Computed values

With PW91, we obtain for InGaO3 (R3) (R3 order with 88% unlike pairs) (remark: doubtful: it includes the strain energy of another functional's geometry) an energy relative to the R-3 order of 17.78 meV/atom. Calculations on GaAlO$_3$ (R32) (R32 site ordering, fraction of unlike pairs = 12%) with SevenNet-l3i5 (machine-learned potential) yield an energy relative to the R-3 order of 6.409 meV/atom. Calculations on ZnSiCl$_6$ (P$\bar{3}$) with hybrid DFT (HSE06) (remark: doubtful: it includes the strain energy of another functional's geometry) yield an energy relative to the R-3 order of -31.93 meV/atom.